First-principles data

| Crystal | Symmetry | System | Theory | Remark | Result | expt. |
|---|---|---|---|---|---|---|
| trigonal Nb3WSi2C6 | P3m1 | neutral v_Si (site 1 of 2), simulation box of 36 atoms | vdW-DF-cx | - | density of states within about 0.4 eV of the Fermi level 0.466 states/eV per atom | - |
| RbZnInAs2 | C2/m | Cd substituting for Zn, 1 in 6 | MACE-MPA-0 (machine-learned potential) | - | substitution energy 0.19 eV | - |
| monoclinic Y3CoTe | P21/m | (110) face, slab thickness = 6.9 Å | DFT-HSE06 | - | computed band gap 0.00 eV | - |
| orthorhombic YSc3BiTe3 | Amm2 | - | DFT-r2SCAN | - | mean distance from Y to its 6 nearest neighbours 3.058 Å | - |
| BaZn3P3 | Pm-3n | Cd substituting for Zn, 1 in 12 | DFT-PBEsol | - | density of states within about 0.4 eV of the Fermi level 0.186 states/eV per atom | - |
| rhombohedral KNaSr2Br6 | R3 | neutral v_Br (site 1 of 2), simulation box of 30 atoms | DFT-PBEsol | - | net spin moment of the cell 1 μB; largest spin moment on one atom 0.053 μB | - |
| rhombohedral YSc2Pd4Zn | R-3m | Lu_Y, on 1 of 4 sublattice sites | r²SCAN+SOC | - | density of states within about 0.4 eV of the Fermi level 0.586 states/eV per atom | - |
| cubic UIr2 | Fd-3m | - | DFT-PBEsol | - | lattice constant a 7.430 Å | a = 7.495 Å (C15) |
| Sr3Cu2Ge3 | Cmcm | (010) surface, 11.4 Å film | DFT-HSE06 | doubtful: it includes the strain energy of another functional's geometry | surface energy 0.79 J/m2 | - |
| tetragonal Lu2SeS | P4/mmm | - | SOGGA | - | volume 19.9 Å³/atom | - |
| tetragonal Au5Ag4 | I4/mmm | - | DFT-r2SCAN | - | density of states within about 0.2 eV of the Fermi level 0.256 states/eV per atom | - |
| orthorhombic NbCoGe | Pnma | (010) face, slab thickness = 3.7 Å | DFT-HSE06 | - | work function 4.56 eV | - |